Simulation summary

H2O* + Cl* -> HCl* + OH* step on the Si-terminated NbSi2(10-12) slab
functional: r2SCAN+rVV10//rev-vdW-DF2
remark: the same calculation in rev-vdW-DF2 missed its lab check
ΔE‡ from the separately adsorbed reactants: 0.65 eV